Computed values

Task: estimate the PBEsol result for post-aragonite calcium carbonate.
Answer: calculated smallest direct gap 4.367 eV

Task: estimate the r2SCAN result for tetragonal AsLu8P3Sb4 (No. 139).
Answer: cell volume per atom 25 Å^3/atom

Task: estimate the r2SCAN+D3(BJ) result for triclinic C5H10N10O2 (No. 2).
Answer: lowest zone-centre optic mode frequency (negative when imaginary) 41.87 1/cm

Q: What does PBEsol give for trigonal LiP2Pd2Sm (No. 164)?
A: The calculated density is 7.478 g/cm3, the mean NN distance is 2.533 Å, the cell length a is 4.100 Å, the c-axis lattice parameter is 6.592 Å and the average distance from the Pd site to its 7 nearest neighbors is 2.507 Å.

Task: estimate the PBEsol result for rhombohedral S2Se2Sn5Te (No. 160).
Answer: ΔHf -0.4 eV atom⁻¹

Q: What does BLYP give for CGeSi3 (C2/m) (at 8 GPa)?
A: The D(E) averaged from about 0.2 eV below to about 0.2 eV above EF is 0.123 states/eV per atom.

Q: What does PBEsol give for tetragonal Ba3Mn2S6 (No. 139) (spin-paired calculation)?
A: The cell volume per atom is 22 Å^3/atom.

Task: estimate the r2SCAN result for tetragonal Co3Ni5 (No. 123) (at the lattice parameters of Co3Cu5).
Answer: calculated VBM–CBM gap 0.0 eV